DFT results

With DFT (r2SCAN), we obtain for the H interstitial (H_i) in alpha-quartz SiO2 in P3_221, #154 (lowest-energy structure taken separately for each charge) (remark: not checked against measurements) a ΔV_rel (q = -1, E_F = E_V) of 16.4 Å³, an Ω_rel for q = -1 with E_F at the conduction-band minimum of 1.5 Å³, a linear strain dependence of the formation energy under in-plane biaxial tension on (001), defect charge -1, Fermi level pinned at the valence band edge of -63 meV/%, a minimum ∂E_form/∂ε over orientations, uniaxial tension along [100] with lateral relaxation, charge state -1, Fermi level at E_v of -57 meV/% and a max ∂E_form/∂ε for [100] uniaxial stress, tension positive, maximum taken over orientations, charge state q = -1, ε_F = VBM of -9 meV/%. With ωB97M-V//r2SCAN+rVV10, we obtain for the reaction N-H* + Hf(NEtMe)4 → N-Hf(NEtMe)3* + HNEtMe (Hf(NEtMe)4 = tetrakis(ethylmethylamido)hafnium) at a full inhibitor layer of acetylacetone (enol) (bound by Hacac + NH2* → C5H7O2* + NH3; 3.4 per nm²), less one molecule per cell, on amorphous Si3N4 with 4.3 NH2 and 4.3 NH per 100 Å² of surface (1.16 nm² supercell) (remark: not checked against measurements; its edge-sharing tetrahedra may be unusually reactive; one patch of a glass that a learned potential made; the slab has a lower form) an energy change of reaction from isolated reactants to adsorbed products of 1.16 eV and an E(separated products) − E(separated reactants) of 1.02 eV. Calculations on Al3Nb in I4/mmm, #139 (off-stoichiometric, +0.2 at.% Al, Strukturbericht D0_22) with r2SCAN + dilute-defect thermodynamics (remark: this method missed its lab check on diffusion in compounds; a lower path may exist) yield an effective E_a of diffusion by the divacancy mechanism at 300 °C, c direction, sum of formation and migration energies of 6.03 eV. Calculations on Al-doped Si3Ge (P-4m2, 1.5×10²¹ cm⁻³, 4.17% of Si sites substituted) (ordered alloy, periodic array of neutral dopants, site beside 2 Si and 2 Ge, at the undoped r2SCAN lattice, site symmetry mm2, no spin-orbit coupling) with TASK on r2SCAN geometries (remark: the same calculation in HSE06 missed its lab check; another form is close in energy, and other methods may prefer it) yield a hole optical effective mass of 0.351 mₑ and an ω_p (unscreened) of 2.43 eV.